We ran LDA on HfZrTiS6 [R3] and found that its electron band mass is 0.61 m_e.